DFT results

Compound; Space group; Method; Result
Zr₁₁TiSn₆; P3̄1m; r²SCAN; "density 7.43 g/cm³; cohesive energy 5.33 eV/atom; states at Fermi level 0.159 per eV per atom"
KTiO₂; R3̄m; r²SCAN; "density 3.93 g/cm³; energy above competing phases 103 meV/atom; cohesive energy 5.39 eV/atom; states at Fermi level 0.22 per eV per atom"
Rb₂HgI₂Cl₂; P2₁/m; r2SCAN+rVV10; "density 4.54 g/cm³; energy above competing phases -4 meV/atom; cohesive energy 2.56 eV/atom"
WONH; P3m1; r2SCAN+rVV10; "density 9.42 g/cm³; energy above competing phases -55 meV/atom; cohesive energy 5.82 eV/atom"
Mg₁₀Mn₃O₁₆; Pmmm; r2SCAN+U; "density 3.80 g/cm³; energy above competing phases 24 meV/atom"
Cd₃₀SnSe₂₁S₁₁; Cm; r2SCAN+rVV10; "density 5.33 g/cm³; energy above competing phases 22 meV/atom; cohesive energy 2.84 eV/atom"
K3LiMgNiAs2S2; P2221; r²SCAN; "density 2.85 g/cm³; energy above competing phases 55 meV/atom; cohesive energy 3.22 eV/atom"
Tl₂Co₂O₇; Fd3̄m; r²SCAN; "density 9.01 g/cm³; energy above competing phases 28 meV/atom; cohesive energy 3.98 eV/atom"